Within r²SCAN-D4//ωB97X-D3(BJ), gaseous Mn(NH2)(CO)3 (name: amidotricarbonylmanganese) is found to have a ΔE(singlet → triplet) excluding zero-point energy of 0.67 eV.